TaN, (11-20) thin film, ~10 Å thick, outermost Ta replaced by V
functional: HSE06
net magnetic moment μ: 0.29 μB/atom